Simulation summary

formula; space group; system; functional; remark; result
CrIrMnSi; F-43m, No. 216; -; SevenNet-0 (machine-learned potential); -; E_f -0.4 eV/atom
Na4O5U; I4/m, No. 87; (001) surface plane, film 9.2 angstroms in thickness; HISS+SOC; -; E_vac − E_VBM 5.3 eV
CsReCl6; -; (11-20) film, about 14 Å thick (on the ordered crystal's own axes); r²SCAN; -; WF 6.5 eV
Al3Hf3Pd2Rh; P-62m, No. 189; (10-10) surface plane, film 6.2 angstroms in thickness; HSE06; doubtful: it includes the strain energy of another functional's geometry; specific surface energy 2.1 J/m^2
CN2Zr3; P-6m2, No. 187; neutral missing C atom (VC), 36-atom supercell; r²SCAN; -; "average outward displacement of the defect's nearest neighbors 0.067 Å; maximum change in position of a host atom 0.111 Å"
AgHfZn14; Amm2, No. 38; neutral missing Zn atom (VZn) (next to 1 Ag, 1 Hf and 12 Zn), 32-atom supercell; r²SCAN; -; "average outward displacement of the defect's nearest neighbors -0.046 Å; maximum change in position of a host atom 0.221 Å"
Zn3Cd3B2P2O14; P1; -; HSE06; doubtful: it includes the strain energy of another functional's geometry; energy of mixing ΔE_mix (reference states: Zn3BPO7 and Cd3BPO7, both in space group Cm) 0.124 meV per atom
B6V2W; P6/mmm, No. 191; (10-10) surface plane, film 4.5 angstroms in thickness; TM; doubtful; electronic DOS in a window of about ±0.2 eV centered on the Fermi energy 0.313 states/eV per atom
Ge3Pb4SiSr4; Pm, No. 6; -; HSE06; -; electronic DOS in a window of about ±0.4 eV centered on the Fermi energy 0.393 states/eV per atom
AsPt8Sc2; P4/mmm, No. 123; P substituting for As (PAs), 1 in every 4 substituted; r²SCAN; -; electronic DOS in a window of about ±0.4 eV centered on the Fermi energy 0.391 states/eV per atom
La3Pt2Si4; C2/m; (001) surface, 8.3 Å film; OFR2; -; electronic DOS in a window of about ±0.2 eV centered on the Fermi energy 0.836 states/eV per atom
namansilite (MnNaO6Si2); -; Ni substituting for Mn (NiMn), 1 in every 4 substituted; optPBE-vdW; doubtful: it includes the strain energy of another functional's geometry; substitution energy E_sub 2.3 eV
AlAsInSb; Pmn21, No. 31; (110) surface plane, film 15.0 angstroms in thickness; SCAN; -; CBM depth below vacuum 4.0 eV
NiAs-type IrSn; -; (010) surface plane, film 10.3 angstroms in thickness; PBEsol; -; specific surface energy 1.4 J/m^2
Cd5SSeTe3; Cm; (010) surface, 6.7 Å film; HSE06; -; CBM depth below vacuum 3.6 eV
GeLaNRu2; Cmcm, No. 63; (100) surface plane, film 3.9 angstroms in thickness; r²SCAN+SOC; -; WF 3.8 eV